27R-silicon carbide; HSE06; calculated band gap Eg 2.9 eV; vs lab value: SiC (3C): band gap = 2.3 eV (indirect; same value listed for 0 K and room temperature)
AlB3N4 (space group Cm), -0.8% uniaxial strain along [100]; rev-vdW-DF2; calculated band gap Eg 2.6 eV
V2Ag2MgBaO8 (space group P-3, no. 147); B1WC; calculated band gap Eg 4.2 eV
InGaSe2 (space group Pmn21); r2SCAN; calculated band gap Eg 1.0 eV
SnCN2 (space group P63/mmc, no. 194); PBEsol; calculated band gap Eg 0.0 eV
VNbTa10 (space group C2/m, no. 12); r²SCAN+rVV10; calculated band gap Eg 0.0 eV
ordered Hf0.2Ti0.8S2 (space group C2/m, no. 12); r²SCAN+rVV10+SOC; calculated band gap Eg 0.3 eV
B2 nickel monoaluminide, ε_[110] = -2%, uniaxial; HSE06; calculated band gap Eg 0.0 eV; vs lab value: unstrained NiAl (CsCl structure, Pm-3m): band gap = 0 eV (metallic, no gap)
Sc3C (space group P63/mcm, no. 193), at the lattice parameters of Sc3O; HSE06; calculated band gap Eg 0.0 eV
Ga3Sb2As (space group P-1, no. 2); r2SCAN; calculated band gap Eg 0.3 eV
SnSrBaTe3 (space group C2/m, no. 12); HSE06; calculated band gap Eg 1.9 eV
Y4Hf3ZrPb4 (space group C2/m), on the lattice of Y4Hf3ZrSb4; MS-PBEl; calculated band gap Eg 0.0 eV
ordered Hf0.5Zr0.5GeO4 (space group Cm, no. 8), under an applied pressure of 20 GPa; HSE06; calculated band gap Eg 6.1 eV
ordered Mg0.25Zn0.75S0.75Se0.25 (space group R3m, no. 160); LDA; calculated band gap Eg 1.5 eV
Ga7P2N4Sb (space group R3m, no. 160); SG4; calculated band gap Eg 0.0 eV
TiNbSi2 (space group Pmn21, no. 31); HISS; calculated band gap Eg 0.0 eV
Ca2Si3O8 (space group C2/m); LDA; calculated band gap Eg 4.3 eV
palmierite-type Ba3Nb2O8 (space group R-3m), -2.4% biaxial strain in the (0001) plane; HSE06; calculated band gap Eg 6.2 eV
bismuth indate (BiInO3) (space group Pmc21, no. 26); LDA; calculated band gap Eg 2.3 eV
Ga2PtRh3 (space group P2/m, no. 10), +3% biaxial (001) strain at constant perpendicular cell length; HSE06; calculated band gap Eg 0.0 eV
lanthanum ditelluride (LaTe2) (space group C2/m, no. 12); RS-DDH; calculated band gap Eg 0.9 eV
Ba2Sc2O5 (space group P4/mmm), at 6 GPa; PBEsol; calculated band gap Eg 1.6 eV
LaEuPo2 (space group P4/mmm), +1.5% shear strain between [001] and [100]; HSEsol; calculated band gap Eg 0.0 eV
Ti2VCu (space group P42/mmc); PBEsol; calculated band gap Eg 0.0 eV
SrY2Se4 (space group Fd-3m); HSE06; calculated band gap Eg 3.2 eV
AlGaInYN4 (space group Pm, no. 6); BLYP; calculated band gap Eg 1.3 eV
Hf2WN (space group Immm); r2SCAN; calculated band gap Eg 0.0 eV
AgLi2NaI4 (space group I-42m, no. 121), ε_[110] = -4.5%, uniaxial; HSE06; calculated band gap Eg 4.1 eV
Rb2Mg2PSb (space group P4mm); GW (G0W0 from r²SCAN); calculated band gap Eg 2.1 eV
MoVN2 (space group P-3m1, no. 164); r2SCAN; calculated band gap Eg 0.0 eV
β-gold monoselenide; rev-vdW-DF2; calculated band gap Eg 0.0 eV; vs lab value: band gap = 0.7 eV (β, bulk)
Cs2H2SSe (space group Pm, no. 6); BLYP; calculated band gap Eg 2.9 eV